Simulation summary

| compound | system | theory | remark | result |
|---|---|---|---|---|
| grain-boundary C in bcc Mo, S3 (112)[1-10] symmetric tilt boundary | 1 solute atom per 0.73 nm² | DFT-PBEsol | only its sign in r2SCAN was checked against measurements | Rice-Wang change in work of separation per solute atom, solute at its most stable site on either fracture surface (negative if embrittling) -0.19 eV |
| palladium at the Σ5 (210)[001] symmetric tilt grain boundary in fcc copper | 1 solute atom per 0.86 nm² | DFT-r2SCAN | only its sign was checked against measurements | Rice-Wang change in work of separation per solute atom, solute left in its as-cleaved position (negative if embrittling) 0.29 eV; ΔW_sep (solute at its as-cleaved surface site) 0.05 J/m2 |